r²SCAN with HSE06 band edges gives a V_P center in pseudocubic Si3P4 (space group P-43m) a transition level above valence band (+1/0) of 0.41 eV, a transition level below conduction band (+1/0) of 0.60 eV, a transition level above valence band (0/-1) of 0.72 eV and a transition level below conduction band (0/-1) of 0.29 eV.

r²SCAN with HSE06 band edges gives a P_Si center in wurtz-stannite MgCu2SiSe4 (in the growth that favours it most) a formation energy with Fermi level at valence band top (charge +1) of 0.95 eV, a formation energy with Fermi level at valence band top (charge 0) of 2.02 eV and a formation energy with Fermi level at valence band top (charge -1) of 3.51 eV.

HSE predicts that a (100)-oriented Cd4OS3 surface (space group Pmn21) (Cd-terminated, with 2 S beneath, from the bulk band edges) has an ionization energy of 6.93 eV.

r²SCAN gives a (010)-oriented Nb2Te3O11 surface (space group P21212) (O-terminated, with Te beneath) a filled surface states above valence top of 0.35 eV and a tensile surface stress averaged over directions of 0.6 N/m.

r²SCAN+rVV10 gives a (001)-oriented AgYSrSe3 surface (space group Cmcm) (terminated by half a layer of SrAgSe, with Se beneath, from the bulk band edges) an electron affinity of 3.24 eV.

r²SCAN predicts that NiAs-type PtSb has a theoretical band gap of 0.00 eV. As measured, it has a band gap of 0 eV (B8_1, a metal, no gap).

r²SCAN+rVV10 predicts that PtPdSe4 (space group P2/m) has a volume of 20.3 Å³/atom.

r²SCAN with HSE06 band edges predicts that Si vacancy in Na2CaZrSi2O7F2 (space group P21/c) (site 4e at 0.35 0.62 0.83) (remark: further charges may be stable) has a unpaired electrons (charge +3) of 1, a unpaired electrons (charge +2) of 0.00, a unpaired electrons (charge +1) of 1, a unpaired electrons (charge 0) of 0.00, a unpaired electrons (charge -2) of 0.00 and a unpaired electrons (charge -4) of 0.00.

r²SCAN+rVV10 predicts that a (10-1)-oriented Bi3AsSe3 surface (space group P21/m) (Se-terminated, with Se and Bi beneath, from the bulk band edges) has an ionization energy of 5.43 eV.

r²SCAN predicts that a (001)-oriented Sr4GaCN5 surface (space group P21/c) (terminated by 2 Sr, with N beneath, from the bulk band edges) has an ionization energy of 1.96 eV.

r²SCAN gives a (001)-oriented MgNaAs surface (space group P4/nmm) (Na-terminated, with As beneath) an outer atoms move out from slab middle (Na) of -0.13 Å.

r²SCAN+rVV10 with HSE06 band edges predicts that a Pm_Ni center in Ni3Cs2S4 (space group P63/mmc) (in the growth that favours it most) has a formation energy with Fermi level in mid gap of 3.32 eV.

r²SCAN with HSE06 band edges predicts that a K_Ba center in Sr4Ba3O7 (space group Immm) (site 4i at 0 0 0.15) (remark: further charges may be stable) has an emission width at 300 K (electron capture at charge 0) of 0.51 eV.

DD-RSH-CAM predicts that interstitial H in α-AgSbS2 (space group C2/c) has a transition level above valence band (+1/-1) of 1.58 eV and a transition level below conduction band (+1/-1) of 0.73 eV.

r²SCAN with HSE06 band edges gives an O_As center in Sn2ZnBeAs4 (space group I-4) (in the growth that favours it most) (remark: further charges may be stable) a formation energy with Fermi level in mid gap of 3.79 eV.

r²SCAN gives a (001) slab of scottyite (Cu2BaSi2O7) (terminated by 2 O, with BaO2 (out of BaSi2O2), O, 2 Si (out of BaSi2O2) and 2 Cu beneath) an outer atoms move out from slab middle (O) of -0.65 Å.